Crystal & Symmetry & Case & Method & Remark & Result & experiment \\
\hline
ordered Ga0.5Al1.5BAs3 & No. 8 & neutral B vacancy (site 2 of 2), 36-atom cell & DFT (PBE) & - & mean outward NN displacement Δr around the defect 0.002 Å; largest displacement magnitude among host-lattice atoms 0.473 Å & - \\
W & - & (001) film, about 14 Å thick, with Ta for the outermost W & DFT (PBE) & - & nearest-neighbor distance averaged over all atoms 2.743 Å; thickness d from the bottommost to the topmost atom 12.65 Å; nearest-neighbor distance between a substituted site and the rest of the film 2.731 Å & - \\
Ag2GeS3 & No. 36 & (010) slab, 3.5 Å film & DFT (PBE) & doubtful: it includes the strain energy of another functional's geometry & γ_surf 0.18 J/m2 & - \\
cubic perovskite MoBaO3 & No. 221 & neutral Ba vacancy, 35-atom cell, from the pure elements & DFT (LDA) & doubtful: it includes the strain energy of another functional's geometry & formation enthalpy 4.98 eV & - \\
ordered AlAs0.75P0.25 & No. 215 & - & DFT (PBEsol) & - & hole conductivity effective mass (directional harmonic mean) 0.257 m₀; G_VRH 40.97 GPa; E_Hill 104.2 GPa; highest zone-center phonon frequency of the computed cell 394.9 cm⁻¹; E_mix (ref. AlAs and AlP, both F-43m) 5.049 meV per atom; Hill-averaged Poisson ratio 0.271 & - \\
BiSb & No. 160 & (11-20) slab, 6.7 Å film & PBEsol+D3 & - & ionization potential 4.59 eV & - \\
MnFeSSe & No. 160 & (11-20) slab, 7.0 Å film & WC & doubtful & net spin moment 0.96 Bohr magnetons per atom & - \\
ordered Hf0.5Zr0.5O2 & No. 7 & (010) slab, 5.2 Å film & MACE-MPA-0 (machine-learned potential) & - & γ_surf 0.85 J/m2 & - \\
NbTiC2 & No. 166 & (11-20) slab, 4.6 Å film & DFT (PBEsol) & - & N(E) within ~0.2 eV of EF 0.594 states/eV per atom & - \\
AuYGe & No. 186 & (11-20) slab, 6.7 Å film & DFT (r2SCAN) & - & vacuum work function 4.23 eV & - \\
PrCoMnSi2 & I-4m2 & - & DFT (PBEsol) & - & N(E) within ~0.2 eV of EF 1.986 states/eV per atom; spin polarization near the Fermi level -28.26 %; max. atomic spin moment ms 0.577 Bohr magnetons & - \\
W3Ge2Si4 & No. 12 & (001) slab, 13.7 Å film & DFT (LDA) & - & N(E) within ~0.2 eV of EF 0.526 states/eV per atom & - \\
zinc-blende GaSb & - & (110) slab, 4.4 Å film & PW91 & - & calculated bandgap energy 1.02 eV & bulk GaSb (ZnS type, F-43m): band gap 0.7 eV (298 K) \\
Nb4CN4 & I4/m & - & DFT (r2SCAN) & - & N(E) within ~0.4 eV of EF 0.201 states/eV per atom & - \\
BiSeCl & No. 62 & (001) slab, 15.0 Å film & DFT (PBEsol) & - & calculated bandgap energy 1.63 eV & - \\
2H-MoSe2 & - & Sb on the Mo site, 1 in 8 & vdW-DF-C09 & doubtful: it includes the strain energy of another functional's geometry & ΔE_sub 4.69 eV & - \\
zinc-blende GaAs & - & (110) slab, 6.1 Å film & DFT (PBE) & - & γ_surf 0.60 J/m2 & surface energy 0.76 J/m² ((110) face, fracture surface energy) \\
MgLi11 & No. 187 & Cd on the Li site (site 4 of 6), 1 in 44 & DFT (r2SCAN) & - & N(E) within ~0.4 eV of EF 0.396 states/eV per atom & - \\
beta-Ge3N4 & - & (0001) slab, 7.8 Å film & hybrid DFT (HSE06) & - & calculated bandgap energy 1.80 eV & - \\
ordered AlP0.5As0.5 & No. 115 & neutral P vacancy, 32-atom cell, from the pure elements & DFT (PBEsol) & - & formation enthalpy 4.20 eV & - \\
In2MgS4 & No. 227 & - & DFT (LDA) & - & ΔEf -0.94 eV/atom & - \\
SnSiGe2 & R3m & (11-20) surface, 4.1 Å film, hydrogen-capped & DFT (r2SCAN) & - & ionization potential 5.12 eV & - \\
PbSnS2 & Amm2 & sheet, 2 layers & rVV10 & - & cleavage energy 0.58 J/m2 & - \\
NbTaC & No. 156 & vanadium on the Nb site, 1 in 9 & DFT (PBEsol) & - & ΔE_sub 0.36 eV & - \\